Formula, Case, Method, Remark, Passivation reaction energy (negative if exothermic) exchanging atoms with orthorhombic S8 (Fermi level at mid-gap of In0.5Ga0.5As) [eV], "Passivation reaction energy (negative if exothermic) from H2S, releasing H2 (Fermi level at mid-gap of In0.5Ga0.5As) [eV]"
V_O–S complex near the interface of Al2O3 with As-terminated In0.5Ga0.5As(001), "1.0 Å into the amorphous Al2O3 from interface 1, the upper As-terminated (001) face of In0.5Ga0.5As against Al2O3", HISS, one site in one model; includes a wider rearrangement of the stack; not checked against measurements, -1.42, -0.93